r2SCAN shifted to the HSE06 gap run on MoO2(TeO3) [Cc] finished: static refractive index n(0) = 2.28, ε_inf = 5.22, refractive index at 589 nm = 2.40, double refraction at long wavelengths = 0.248, birefringence Δn at 589 nm = 0.274, νd = 14
r2SCAN+rVV10 shifted to the HSE06 gap run on GdHBr2 [P63/mmc] finished: static refractive index n(0) = 2.04, ε_inf = 4.15, refractive index at 589 nm = 2.09, double refraction at long wavelengths = 0.067, birefringence Δn at 589 nm = 0.077, νd = 30
r2SCAN shifted to the HSE06 gap run on ordered Ba1.5Sr0.5PN3 [P-3m1] finished: static refractive index n(0) = 2.10, ε_inf = 4.40, refractive index at 589 nm = 2.18, double refraction at long wavelengths = 0.173, birefringence Δn at 589 nm = 0.200, direct absorption onset at α = 1 μm⁻¹ = 3.35 eV
r2SCAN shifted to the HSE06 gap run on Ga2MgS4 [I-42m] finished: static refractive index n(0) = 2.22, ε_inf = 4.91, refractive index at 589 nm = 2.30, double refraction at long wavelengths = 0.012, birefringence Δn at 589 nm = 0.017, νd = 19